Relaxed structures from a DFT study of a Si vacancy near the interface of SiO2 on Si0.75Ge0.25(110) strained to Si

They can include metastable forms and reference structures, such as a clean host or a free molecule. Learned potentials proposed many of the starting structures, and made any amorphous part.

A periodic cell (Ge24H6O73Si127, charge -1, net moment 1 μB), relaxed in r2SCAN:
230
Lattice="10.8886 0 0 0 11.5491 0 -0.1192 0.8476 31.2664" pbc="T T T"
Si 1.488 0.326 0.625
Si 7.926 2.165 0.649
Si 1.497 4.099 0.551
Si 7.961 6.083 0.626
Si 1.456 7.905 0.648
Si 2.853 6.041 0.685
Si 2.722 9.885 0.713
Si 2.89 2.209 0.789
Si 6.676 4.14 0.842
Si 6.705 8.039 0.843
Si 8.067 9.942 0.808
Si 6.623 0.22 0.868
Si -0.002 0.305 2.512
Si 9.488 2.205 2.466
Si 0.011 4.125 2.464
Si 9.485 6.028 2.467
Ge 0.008 7.954 2.57
Si 9.529 9.928 2.627
Si 4.019 6.052 2.72
Si 3.982 9.907 2.704
Si 5.34 0.251 2.797
Si 4.037 2.185 2.803
Ge 5.396 4.128 2.817
Ge 5.392 7.997 2.8
Si 8.154 2.196 4.477
Si 1.276 4.163 4.503
Si 8.194 6.046 4.504
Si 1.23 0.272 4.553
Si 6.776 0.292 4.632
Si 2.66 6.05 4.614
Si 1.289 7.946 4.615
Ge 2.637 9.902 4.646
Ge 8.178 9.905 4.616
Ge 2.605 2.202 4.663
Si 6.846 4.132 4.669
Si 6.815 7.948 4.686
Si 10.845 0.245 6.524
Ge 9.46 2.172 6.49
Ge -0.023 4.152 6.514
Si 4.067 6.046 6.523
Si 9.49 6.089 6.479
Si 5.448 0.26 6.576
Ge 4.061 2.209 6.616
Si 5.458 4.147 6.567
Si 5.426 7.972 6.591
Si 10.858 7.982 6.56
Si 4.072 9.9 6.577
Si 9.503 9.89 6.599
Ge 8.119 6.063 8.44
Ge 1.327 0.263 8.498
Si 6.781 0.267 8.506
Si 8.116 2.19 8.475
Si 1.323 4.108 8.511
Si 6.766 4.104 8.502
Ge 2.71 6.05 8.5
Si 1.331 7.999 8.491
Si 2.735 9.878 8.521
Si 8.136 9.898 8.522
Si 2.69 2.219 8.564
Si 6.741 8.005 8.551
Si 9.476 2.191 10.399
Si -0.023 4.082 10.444
Ge 9.536 6.066 10.42
Si 0.01 8.022 10.445
Si 4.006 2.208 10.499
Ge 5.416 4.129 10.471
Si 4.072 6.087 10.46
Si 5.425 7.985 10.514
Si 4.04 9.869 10.489
Si 9.479 9.885 10.46
Ge 5.414 11.825 10.474
Si 10.831 11.813 10.47
Si 8.158 2.219 12.347
Si 2.673 2.21 12.433
Si 1.278 4.111 12.407
Si 6.789 4.115 12.419
Ge 2.661 6.043 12.374
Ge 8.143 6.065 12.418
Si 1.316 8.02 12.409
Si 2.707 9.906 12.43
Si 1.349 11.816 12.374
Si 6.8 11.856 12.428
Si 6.668 7.941 12.525
Ge 8.123 9.866 12.455
Ge 9.621 2.34 14.237
Si 4.09 2.175 14.33
Si 5.42 4.086 14.319
Si 9.582 6.05 14.313
Si 5.438 11.811 14.336
Si -0.005 7.988 14.36
Si 4.045 9.91 14.394
Si 9.515 9.891 14.417
Ge 0.024 11.84 14.363
Si 0.203 4.246 14.494
Ge 3.818 5.895 14.52
Si 5.263 7.902 14.484
Ge 8.256 2.211 16.216
Si 6.775 4.089 16.229
Ge 8.095 6.072 16.186
Si 6.799 11.835 16.25
Si 1.429 0.487 16.306
Si 2.883 2.403 16.321
Ge 1.382 8.041 16.331
Si 8.066 9.881 16.275
Si 2.303 4.788 16.413
Si 6.644 7.987 16.402
Si 2.724 10.038 16.352
Si 0.465 4.417 17.909
Si 9.891 2.469 17.974
Si 9.624 6.041 17.973
Si 3.896 5.751 18.119
Si 9.465 10.047 18.137
Si 4.23 2.152 18.243
Si 5.563 4.08 18.241
Si 10.745 8.069 18.185
Si 5.493 11.739 18.205
Si 0.036 11.902 18.194
Si 5.142 7.816 18.298
Si 3.988 9.943 18.364
O 8.976 2.936 19.266
H 3.3 2.167 19.418
O 8.804 5.627 19.359
O 6.615 4.13 19.522
O 0.97 4.441 19.516
O 6.498 11.694 19.515
O 3.188 5.85 19.619
O 8.644 10.133 19.575
O 0.882 11.665 19.598
O 3.102 10.258 19.746
O 5.929 7.554 19.763
Si 8.19 4.215 19.862
Si 7.474 10.816 20.442
Si 1.907 5.367 20.46
Si 0.285 7.973 20.48
Si 1.756 10.693 20.552
O 1.105 6.663 21.001
O 0.99 9.343 21.008
H 9.84 7.932 21.112
O 6.68 9.627 21.206
Si 6.065 8.129 21.263
O 8.421 4.124 21.438
O 8.086 11.846 21.53
O 2.397 4.529 21.749
O 1.958 11.482 21.947
O 4.611 8.228 21.992
O 6.956 7.181 22.265
O 3.076 2.12 22.62
O 4.911 4.002 22.553
Si 3.317 3.713 22.759
Si 8.762 4.613 22.911
Si 7.671 0.835 22.991
O 6.579 2.018 22.952
O 9.192 6.181 22.997
Si 2.068 0.986 23.162
Si 6.072 3.43 23.544
O 9.978 3.743 23.503
Si 8.075 7.269 23.455
O 0.673 1.662 23.645
Si 4.438 8.336 23.594
O 8.387 8.867 23.626
O 7.364 4.388 23.727
O 8.989 1.303 23.779
O 6.981 11.169 23.778
O 3.203 9.29 23.968
Si 10.189 2.294 24.191
O 4.112 6.865 24.211
O 5.808 8.917 24.248
H 0.388 9.584 24.161
O 2.936 4.067 24.304
Si 7.21 9.713 24.396
O 2.655 11.768 24.468
O 5.365 3.289 25.011
O 7.806 6.843 25.022
O 0.802 9.894 24.97
Si 2.382 10.251 24.98
Si 3.929 3.807 25.566
Si 3.609 6.694 25.747
O 10.11 2.514 25.804
O 2.006 6.926 25.848
O 7.59 9.929 25.954
O 10.269 7.124 26.111
O 9.025 4.864 26.322
O 4.044 5.241 26.32
Si 8.787 6.466 26.262
O 3.315 2.685 26.539
O 2.871 10.047 26.514
H 6.659 12.257 26.473
O 4.357 7.852 26.579
Si 0.789 7.049 26.903
Si 9.446 3.436 26.958
Si 6.77 10.892 26.986
O 5.316 10.263 27.203
Si 4.066 9.277 27.288
O 8.12 2.788 27.64
O 8.111 7.035 27.616
O 1.379 1.329 27.785
O 0.859 5.791 27.9
O 1.003 8.325 27.861
Si 2.658 2.298 27.951
O 10.467 3.605 28.208
O 7.489 10.899 28.434
O 9.873 12.047 28.552
O 2.172 3.655 28.698
O 9.684 9.444 28.716
Si 0.785 4.484 28.818
O 3.841 8.886 28.848
O 3.726 1.496 28.87
O 7.376 4.954 28.927
Si 7.446 3.356 29.002
Si 7.415 6.554 28.985
Si 0.364 9.195 29.042
Si 0.549 12.139 28.957
O 5.921 2.847 29.087
O 5.907 7.148 29.079
O 1.121 10.629 29.114
Si 8.938 10.831 29.095
Si 4.793 2.075 29.936
Si 4.756 7.992 29.852
O 8.301 2.914 30.319
O 8.308 6.991 30.281
O 0.673 1.343 30.389
O 0.547 4.866 30.374
O 0.493 8.522 30.506
O 3.775 6.983 30.658
O 8.854 10.926 30.701
O 5.509 0.914 30.801
H 3.548 10.751 30.84
O 3.991 3.068 30.93
O 5.507 9.007 30.86
H 5.585 5.029 30.99

A periodic cell (Ge24H6O73Si127, charge +2), relaxed in r2SCAN:
230
Lattice="10.8886 0 0 0 11.5491 0 -0.1192 0.8476 31.2664" pbc="T T T"
Si 1.506 4.092 0.537
Si 1.491 0.322 0.601
Si 7.925 2.154 0.634
Si 7.958 6.08 0.615
Si 1.453 7.899 0.633
Si 2.859 6.032 0.669
Si 2.721 9.874 0.697
Si 6.607 0.216 0.844
Si 2.898 2.196 0.774
Si 6.673 4.136 0.825
Si 6.698 8.043 0.821
Si 8.067 9.943 0.782
Si -0.002 0.282 2.493
Si 9.484 2.191 2.455
Si 0.014 4.103 2.452
Si 9.482 6.016 2.46
Ge 0.009 7.934 2.563
Si 9.524 9.913 2.611
Si 4.018 6.042 2.711
Si 3.972 9.895 2.693
Si 5.338 0.229 2.788
Si 4.038 2.178 2.793
Ge 5.405 4.109 2.807
Ge 5.395 7.979 2.788
Si 1.227 0.252 4.531
Si 8.155 2.165 4.461
Si 1.273 4.144 4.49
Si 8.199 6.015 4.495
Si 6.772 0.269 4.623
Si 2.666 6.019 4.611
Si 1.282 7.923 4.608
Ge 2.641 9.866 4.646
Ge 8.182 9.873 4.603
Ge 2.611 2.168 4.657
Si 6.843 4.113 4.665
Si 6.809 7.928 4.674
Si 10.851 0.197 6.511
Ge 9.458 2.142 6.475
Ge -0.016 4.103 6.514
Si 4.061 6.014 6.526
Si 9.49 6.058 6.47
Si 5.455 0.215 6.575
Ge 4.062 2.178 6.609
Si 5.462 4.106 6.566
Si 5.428 7.929 6.586
Si 10.862 7.935 6.566
Si 4.065 9.87 6.578
Si 9.501 9.856 6.587
Ge 8.134 6.004 8.443
Si 8.131 2.135 8.473
Si 1.323 4.069 8.516
Si 6.769 4.062 8.498
Ge 2.717 5.999 8.515
Si 1.319 7.953 8.508
Si 6.745 7.962 8.536
Si 2.729 9.817 8.524
Si 8.149 9.842 8.521
Ge 1.326 11.778 8.483
Si 6.784 11.771 8.509
Si 2.7 2.164 8.562
Si 9.48 2.141 10.403
Ge 9.543 6.009 10.426
Si 4.01 2.146 10.5
Si -0.004 4.024 10.468
Ge 5.419 4.059 10.472
Si 4.067 6.03 10.48
Si 5.438 7.909 10.505
Si 0.021 7.956 10.487
Si 4.029 9.8 10.49
Si 9.496 9.84 10.454
Ge 5.406 11.739 10.473
Si -0.041 11.751 10.461
Si 8.099 2.111 12.312
Si 2.681 2.122 12.434
Si 6.75 4.04 12.441
Si 1.342 4.06 12.413
Ge 8.136 5.968 12.412
Ge 8.155 9.805 12.445
Si 1.361 11.737 12.363
Si 6.753 11.759 12.446
Ge 2.75 5.986 12.482
Si 1.332 7.928 12.458
Si 6.729 7.9 12.476
Si 2.722 9.812 12.455
Ge 9.512 2.125 14.198
Si 5.357 4.068 14.341
Si 9.557 5.981 14.321
Ge 0.044 11.697 14.345
Si 4.023 2.147 14.368
Si 0.011 4.044 14.357
Si 0.031 7.859 14.441
Si 5.375 7.86 14.428
Si 4.068 9.816 14.42
Si 9.535 9.775 14.412
Si 5.387 11.776 14.376
Ge 3.895 5.968 14.662
Ge 8.231 2.147 16.234
Si 6.74 4.009 16.212
Ge 8.041 5.991 16.158
Si 2.738 2.079 16.339
Si 8.122 9.904 16.28
Si 1.441 11.655 16.297
Si 6.758 11.795 16.284
Si 6.703 8.039 16.393
Si 2.75 9.704 16.396
Si 0.989 3.689 16.483
Ge 1.367 7.699 16.483
Si 2.03 5.54 17.56
Si 10.081 2.515 17.747
Si 9.199 6.523 18.093
Si 9.438 10.14 18.197
Si 5.436 11.752 18.242
Si 0.09 11.914 18.19
Si 4.146 2.157 18.265
Si 5.641 3.984 18.261
Si 10.74 8.187 18.317
Si 4.226 5.868 18.437
Si 5.319 7.936 18.367
Si 3.979 9.921 18.413
O 9.464 3.29 19.048
O 1.401 5.324 19.126
O 6.85 3.875 19.399
O 8.731 5.77 19.428
H 3.266 2.198 19.471
O 8.564 10.189 19.582
O 6.425 11.737 19.553
O 0.98 11.831 19.569
O 3.031 10.19 19.748
Si 8.377 4.208 19.807
O 6.167 7.718 19.784
O 3.727 6.004 20.025
Si 2.212 5.707 20.517
Si 7.439 10.904 20.494
Si 0.331 8.075 20.623
Si 1.749 10.799 20.564
O 0.793 9.574 20.988
O 1.447 6.997 21.116
H 9.935 7.822 21.284
Si 6.118 8.223 21.327
O 6.692 9.738 21.318
O 8.631 4.063 21.365
O 8.089 11.971 21.509
O 2.311 4.564 21.652
O 2.042 11.555 21.936
O 4.629 8.292 21.971
O 6.968 7.228 22.293
O 4.86 4.064 22.462
O 3.035 2.204 22.6
Si 3.266 3.793 22.706
O 6.516 2.05 22.912
Si 8.799 4.628 22.866
O 9.196 6.206 22.942
Si 7.652 0.91 22.994
Si 2.07 1.047 23.172
Si 6.025 3.488 23.456
Si 8.096 7.284 23.475
O 0.652 1.689 23.619
O 9.991 3.808 23.558
O 7.339 4.431 23.556
Si 4.434 8.402 23.582
O 8.403 8.88 23.664
O 8.948 1.414 23.782
O 7.018 11.21 23.762
O 3.196 9.35 23.956
Si 10.193 2.336 24.205
O 2.905 4.171 24.249
O 4.101 6.924 24.179
O 5.81 8.975 24.23
Si 7.222 9.755 24.397
O 2.675 11.845 24.475
H 0.366 9.268 24.845
O 0.783 10.132 24.83
O 5.338 3.385 24.931
O 7.832 6.816 25.021
Si 2.382 10.324 24.968
Si 3.901 3.875 25.509
Si 3.611 6.749 25.721
O 10.143 2.519 25.82
O 2.006 6.995 25.835
O 7.576 9.973 25.96
O 10.287 7.152 26.103
O 9.061 4.872 26.339
O 4.021 5.292 26.291
Si 8.811 6.467 26.268
H 6.63 0.75 26.469
O 3.295 2.738 26.475
O 2.871 10.068 26.499
O 4.378 7.893 26.553
Si 0.804 7.055 26.909
Si 9.472 3.438 26.968
Si 6.757 10.939 26.99
O 5.312 10.3 27.239
Si 4.067 9.305 27.277
O 8.138 2.799 27.642
O 8.133 7.045 27.616
O 1.406 1.335 27.763
Si 2.679 2.319 27.898
O 0.882 5.79 27.889
O 0.993 8.337 27.863
O 10.486 3.601 28.223
O 7.492 10.956 28.433
O 9.893 12.072 28.541
O 2.198 3.658 28.686
O 9.679 9.47 28.718
O 3.763 1.52 28.806
Si 0.811 4.482 28.806
O 3.83 8.879 28.833
Si 0.572 12.152 28.931
Si 7.472 3.366 29.001
O 7.412 4.966 28.956
Si 7.428 6.566 28.978
Si 0.357 9.212 29.039
O 5.947 2.868 29.107
O 5.914 7.144 29.073
O 1.128 10.639 29.121
Si 8.944 10.868 29.079
Si 4.753 7.99 29.825
Si 4.802 2.078 29.904
O 8.324 2.913 30.324
O 8.308 7.02 30.285
O 0.697 1.355 30.371
O 0.57 4.868 30.365
O 0.484 8.527 30.504
O 3.78 6.982 30.652
O 8.86 10.962 30.694
O 5.499 0.908 30.783
H 3.564 10.747 30.84
O 3.991 3.051 30.918
O 5.499 9.001 30.85
H 5.567 5.017 30.987

A periodic cell (Ge24H6O73Si127, charge -4), relaxed in r2SCAN:
230
Lattice="10.8886 0 0 0 11.5491 0 -0.1192 0.8476 31.2664" pbc="T T T"
Si 1.481 0.335 0.646
Si 1.482 4.112 0.566
Si 7.965 6.085 0.631
Si 7.932 2.173 0.661
Si 2.843 6.049 0.708
Si 1.451 7.918 0.666
Si 2.72 9.895 0.736
Si 2.879 2.22 0.796
Si 8.059 9.942 0.821
Si 6.625 0.232 0.869
Si 6.68 4.147 0.854
Si 6.701 8.039 0.865
Si 0.001 4.123 2.449
Si -0.006 0.312 2.509
Si 9.482 2.205 2.46
Si 9.478 6.025 2.474
Ge -0.002 7.957 2.581
Si 9.527 9.934 2.621
Si 4.013 6.058 2.735
Si 3.984 9.918 2.718
Si 5.345 0.261 2.796
Si 4.036 2.189 2.796
Ge 5.395 4.135 2.826
Ge 5.386 8.005 2.823
Si 8.172 2.191 4.476
Si 1.256 4.179 4.499
Si 8.201 6.048 4.529
Si 1.21 0.283 4.551
Si 6.783 0.296 4.633
Ge 2.591 2.211 4.65
Si 2.652 6.05 4.634
Si 1.281 7.939 4.641
Ge 8.177 9.899 4.626
Si 6.862 4.127 4.678
Si 6.82 7.94 4.71
Ge 2.619 9.908 4.657
Si 10.845 0.237 6.54
Ge 9.462 2.174 6.514
Ge -0.014 4.158 6.532
Si 4.069 6.032 6.533
Si 9.48 6.087 6.496
Si 5.452 0.248 6.582
Ge 4.057 2.206 6.613
Si 5.47 4.136 6.573
Si 5.423 7.963 6.605
Si 10.855 7.973 6.578
Si 4.067 9.893 6.585
Si 9.499 9.884 6.611
Ge 1.328 0.257 8.513
Si 6.78 0.262 8.521
Si 8.122 2.178 8.509
Si 1.316 4.091 8.536
Si 6.767 4.089 8.513
Ge 2.702 6.035 8.514
Ge 8.118 6.046 8.46
Si 1.328 7.992 8.508
Si 2.731 9.867 8.528
Si 8.137 9.891 8.531
Si 2.688 2.21 8.576
Si 6.743 7.996 8.566
Si 9.485 2.174 10.416
Ge 9.54 6.048 10.443
Si 3.998 2.195 10.511
Si -0.011 4.062 10.477
Ge 5.412 4.116 10.481
Si 4.059 6.074 10.482
Si 0.017 8.007 10.477
Si 5.42 7.968 10.527
Si 4.03 9.852 10.502
Si 9.489 9.879 10.467
Si -0.04 11.806 10.483
Ge 5.405 11.811 10.486
Si 8.159 2.195 12.35
Si 6.805 4.095 12.418
Ge 2.657 6.035 12.408
Ge 8.152 6.055 12.442
Si 2.702 9.886 12.45
Si 1.351 11.803 12.394
Si 6.795 11.834 12.429
Si 2.673 2.2 12.451
Si 1.274 4.102 12.451
Si 6.677 7.934 12.529
Si 1.298 8.007 12.462
Ge 8.124 9.857 12.454
Ge 9.616 2.329 14.25
Si 4.095 2.155 14.348
Si 5.44 4.06 14.314
Si 9.595 6.057 14.333
Si 5.428 11.788 14.344
Si 0.016 7.996 14.45
Si 4.03 9.887 14.423
Si 9.514 9.869 14.412
Ge 0.021 11.827 14.385
Si 0.192 4.236 14.543
Ge 3.854 5.865 14.536
Si 5.27 7.892 14.483
Ge 8.255 2.201 16.237
Si 6.784 4.083 16.234
Ge 8.098 6.07 16.199
Si 1.454 0.466 16.315
Si 2.85 2.424 16.315
Si 8.072 9.886 16.277
Si 6.791 11.827 16.265
Si 2.316 4.84 16.411
Ge 1.503 7.822 16.379
Si 6.653 7.99 16.398
Si 2.658 9.967 16.359
Si 0.469 4.428 17.882
Si 9.913 2.466 17.971
Si 9.63 6.055 17.986
Si 3.917 5.754 18.113
Si 9.47 10.037 18.137
Si 4.215 2.152 18.223
Si 5.562 4.069 18.237
Si 10.761 8.089 18.165
Si 5.46 11.735 18.204
Si 0.042 11.895 18.181
Si 5.145 7.819 18.28
Si 3.965 9.933 18.341
O 9.009 2.92 19.289
H 3.304 2.182 19.416
O 8.809 5.616 19.377
O 6.627 4.093 19.522
O 0.969 4.45 19.509
O 6.444 11.691 19.546
O 3.207 5.853 19.626
O 8.623 10.156 19.572
O 0.871 11.662 19.611
O 5.949 7.57 19.759
O 3.098 10.242 19.757
Si 8.2 4.195 19.85
Si 1.907 5.381 20.436
Si 7.456 10.825 20.434
Si 0.278 7.977 20.451
Si 1.748 10.681 20.543
O 1.11 6.673 20.997
O 0.979 9.342 21.03
H 9.85 7.928 21.127
O 6.693 9.633 21.239
Si 6.074 8.136 21.25
O 8.407 4.105 21.442
O 8.071 11.86 21.529
O 2.388 4.541 21.743
O 4.62 8.227 21.99
O 1.956 11.476 21.95
O 6.955 7.181 22.266
O 3.064 2.128 22.622
O 4.904 4.005 22.552
Si 3.306 3.723 22.743
Si 8.757 4.606 22.901
Si 7.661 0.837 22.988
O 6.559 2.013 22.973
O 9.191 6.172 22.997
Si 2.061 0.985 23.152
Si 8.078 7.266 23.444
Si 6.063 3.436 23.544
O 9.976 3.743 23.504
Si 4.449 8.335 23.587
O 8.398 8.864 23.622
O 0.665 1.656 23.652
O 7.362 4.383 23.729
O 8.977 1.309 23.781
O 6.984 11.167 23.782
O 3.225 9.301 23.968
H 0.435 9.575 24.105
Si 10.181 2.295 24.192
O 4.11 6.868 24.208
O 2.927 4.078 24.292
O 5.817 8.909 24.251
Si 7.219 9.707 24.387
O 2.658 11.777 24.464
O 0.813 9.89 24.929
O 5.356 3.309 25.012
O 7.799 6.843 25.012
Si 2.392 10.258 24.971
Si 3.911 3.812 25.558
Si 3.59 6.7 25.738
O 10.098 2.52 25.803
O 1.987 6.939 25.82
O 7.604 9.921 25.945
O 10.252 7.14 26.103
O 9.024 4.873 26.319
O 4.015 5.246 26.315
Si 8.773 6.473 26.261
O 3.302 2.678 26.514
O 2.869 10.056 26.508
H 6.668 12.246 26.456
O 4.334 7.855 26.575
Si 0.777 7.056 26.889
Si 9.437 3.444 26.963
Si 6.779 10.883 26.975
O 5.321 10.257 27.171
Si 4.061 9.282 27.289
O 8.107 2.799 27.633
O 8.086 7.047 27.603
O 1.37 1.33 27.769
O 1.002 8.325 27.847
Si 2.653 2.295 27.937
O 0.852 5.782 27.859
O 10.464 3.612 28.203
O 7.496 10.889 28.417
O 9.874 12.043 28.553
O 2.173 3.664 28.656
O 9.694 9.445 28.703
O 3.727 1.495 28.845
Si 0.789 4.492 28.81
O 3.843 8.905 28.846
O 7.355 4.966 28.886
Si 7.423 3.367 28.998
Si 7.389 6.565 28.981
Si 0.373 9.196 29.042
Si 0.553 12.141 28.958
O 5.896 2.861 29.056
O 5.877 7.154 29.057
O 1.129 10.63 29.08
Si 8.94 10.826 29.099
Si 4.78 2.086 29.931
Si 4.744 7.999 29.865
O 8.278 2.929 30.304
O 0.57 4.893 30.35
O 8.281 7.009 30.263
O 0.697 1.346 30.376
O 0.514 8.525 30.494
O 3.75 6.997 30.652
O 8.834 10.912 30.693
O 5.511 0.933 30.785
H 3.532 10.76 30.848
O 3.959 3.08 30.897
O 5.513 9.004 30.859
H 5.597 5.036 30.99

A periodic cell (Ge24H6O73Si127, charge -4), relaxed in r2SCAN:
230
Lattice="10.8886 0 0 0 11.5491 0 -0.1192 0.8476 31.2664" pbc="T T T"
Si 7.954 2.178 0.643
Si 1.48 4.109 0.558
Si 7.99 6.091 0.615
Si 1.491 0.337 0.651
Si 2.859 6.042 0.71
Si 1.474 7.915 0.673
Si 2.737 9.899 0.743
Si 2.89 2.227 0.793
Si 6.706 4.153 0.846
Si 8.06 9.942 0.825
Si 6.633 0.242 0.851
Si 6.712 8.034 0.862
Si 0.013 0.323 2.523
Si 9.5 2.216 2.458
Si 0.017 4.133 2.455
Si 9.499 6.035 2.469
Ge 0.018 7.967 2.582
Si 9.542 9.942 2.626
Si 4.037 6.054 2.734
Si 4.012 9.922 2.723
Si 5.372 0.273 2.798
Si 4.062 2.201 2.791
Ge 5.429 4.14 2.826
Ge 5.406 8.003 2.822
Si 8.21 2.204 4.497
Si 1.279 4.195 4.521
Si 8.241 6.058 4.546
Si 1.245 0.298 4.563
Si 6.815 0.314 4.641
Si 2.687 6.062 4.645
Si 1.309 7.953 4.643
Ge 8.208 9.913 4.636
Ge 2.627 2.231 4.657
Si 6.895 4.14 4.684
Si 6.848 7.947 4.707
Ge 2.658 9.922 4.67
Ge 9.505 2.201 6.544
Si 4.108 6.057 6.542
Si 9.526 6.105 6.516
Si 0 0.265 6.554
Si 5.495 0.279 6.6
Ge 4.101 2.235 6.621
Ge 0.033 4.181 6.574
Si 5.513 4.167 6.584
Si 0.016 7.992 6.598
Si 5.466 7.986 6.611
Si 4.114 9.917 6.602
Si 9.548 9.906 6.619
Ge 1.386 0.294 8.52
Si 6.836 0.296 8.541
Si 8.178 2.223 8.544
Si 6.808 4.126 8.529
Ge 8.173 6.078 8.487
Si 1.382 8.018 8.538
Si 8.194 9.92 8.548
Si 2.751 2.247 8.592
Si 1.374 4.129 8.573
Ge 2.772 6.067 8.555
Si 6.792 8.029 8.57
Si 2.786 9.898 8.556
Si 0.022 0.298 10.495
Ge 5.472 0.299 10.518
Si 4.061 2.231 10.53
Si 9.555 2.22 10.462
Si 0.059 4.118 10.532
Ge 5.468 4.16 10.505
Ge 9.595 6.087 10.481
Si 0.084 8.034 10.519
Si 5.488 8.002 10.537
Si 4.094 9.885 10.528
Si 9.573 9.92 10.472
Si 4.109 6.117 10.556
Si 8.239 2.247 12.407
Si 1.397 11.829 12.417
Si 2.724 2.223 12.469
Si 6.847 4.12 12.452
Si 1.394 4.17 12.495
Ge 8.212 6.077 12.484
Si 1.364 8.021 12.509
Si 6.794 8.012 12.5
Si 2.751 9.914 12.47
Ge 8.228 9.912 12.451
Si 6.865 11.878 12.477
Ge 2.802 6.102 12.569
Ge 9.675 2.33 14.347
Si 5.449 4.153 14.319
Si 4.111 2.219 14.374
Si 9.633 6.105 14.413
Si 5.422 8.001 14.414
Si 4.065 9.928 14.443
Si 9.56 9.858 14.446
Ge 0.046 11.812 14.399
Si 5.44 11.842 14.358
Si 0.104 8.001 14.519
Si 0.238 4.279 14.558
Ge 4.041 6.072 14.747
Si 6.78 4.085 16.217
Ge 8.095 6.073 16.249
Si 2.79 2.21 16.325
Ge 8.224 2.191 16.269
Si 8.092 9.884 16.299
Si 6.79 11.816 16.273
Si 6.663 8.013 16.412
Si 2.656 9.933 16.387
Si 1.369 11.899 16.381
Si 1.807 4.34 16.47
Ge 1.574 7.772 16.486
Si 3.563 5.849 17.616
Si 0.194 4.198 18.126
Si 5.34 4.18 18.052
Si 9.548 5.986 18.097
Si 4.176 2.159 18.217
Si 9.617 2.366 18.187
Si 5.026 7.806 18.214
Si 10.742 8.011 18.22
Si 9.45 9.958 18.182
Si 5.46 11.758 18.213
Si 3.967 9.962 18.347
Si -0.059 11.854 18.279
O 2.909 5.847 19.201
H 3.288 2.19 19.426
O 8.519 2.839 19.353
O 6.29 4.338 19.437
O 8.636 5.579 19.44
O 6.45 11.697 19.548
O 8.561 10.051 19.591
O 0.832 4.294 19.688
O 5.779 7.481 19.717
O 0.826 11.642 19.675
O 3.093 10.267 19.759
Si 7.844 4.228 19.858
Si 1.887 5.347 20.327
Si 7.402 10.761 20.433
Si 0.295 7.938 20.494
Si 1.747 10.661 20.567
O 1.139 6.625 20.994
O 1.013 9.303 21.052
H 9.892 7.891 21.217
Si 5.975 8.068 21.197
O 6.577 9.574 21.177
O 7.998 4.135 21.463
O 2.634 4.606 21.57
O 8.041 11.754 21.553
O 4.546 8.175 21.98
O 1.967 11.449 21.974
O 6.894 7.135 22.21
O 3.046 2.148 22.539
O 4.984 3.946 22.562
Si 3.373 3.73 22.662
Si 8.633 4.538 22.863
O 9.115 6.091 22.95
Si 7.662 0.746 23.014
O 6.582 1.938 23.034
Si 2.079 1.002 23.132
O 9.888 3.622 23.291
Si 8.028 7.218 23.382
O 8.366 8.813 23.549
O 0.679 1.66 23.635
Si 6.075 3.355 23.607
Si 4.412 8.31 23.576
O 9.005 1.18 23.79
O 6.951 11.096 23.806
O 7.371 4.287 23.876
O 3.23 9.32 23.972
Si 10.158 2.257 24.123
H 0.448 9.655 24.095
O 2.932 4.089 24.199
O 4.05 6.853 24.199
O 5.802 8.835 24.235
Si 7.205 9.626 24.374
O 2.701 11.818 24.45
O 0.83 9.957 24.923
O 5.298 3.232 25.036
O 7.777 6.836 24.97
Si 2.414 10.302 24.964
Si 3.85 3.794 25.51
O 10.074 2.58 25.719
Si 3.537 6.681 25.726
O 1.935 6.914 25.801
O 7.622 9.821 25.927
O 10.22 7.188 26.101
Si 8.747 6.5 26.232
O 9.03 4.908 26.306
O 3.962 5.22 26.283
H 6.743 12.171 26.431
O 3.185 2.682 26.456
O 2.884 10.089 26.503
O 4.274 7.831 26.578
Si 9.432 3.467 26.919
Si 0.744 7.072 26.882
Si 6.815 10.806 26.952
O 5.343 10.208 27.131
Si 4.055 9.274 27.276
O 8.109 2.814 27.6
O 8.044 7.066 27.571
O 1.347 1.334 27.784
O 1.026 8.343 27.827
Si 2.622 2.311 27.916
O 0.798 5.812 27.873
O 10.465 3.607 28.161
O 7.509 10.812 28.406
O 2.159 3.686 28.639
O 9.866 12.022 28.563
O 9.719 9.419 28.719
O 3.734 1.533 28.801
Si 0.768 4.501 28.797
O 3.854 8.924 28.842
O 7.377 4.975 28.877
O 5.906 2.88 29.044
Si 7.437 3.376 28.976
Si 7.384 6.575 28.963
Si 0.404 9.191 29.043
Si 0.542 12.137 28.973
O 5.867 7.148 29.05
O 1.138 10.634 29.096
Si 8.947 10.79 29.104
Si 4.781 2.106 29.905
Si 4.744 8.005 29.858
O 8.28 7.027 30.24
O 8.29 2.927 30.282
O 0.558 4.88 30.347
O 0.687 1.344 30.39
O 0.564 8.507 30.488
O 3.745 7.004 30.641
O 8.835 10.891 30.696
O 5.513 0.956 30.768
O 3.953 3.088 30.877
O 5.523 8.998 30.857
H 3.545 10.769 30.853
H 5.616 5.044 30.988
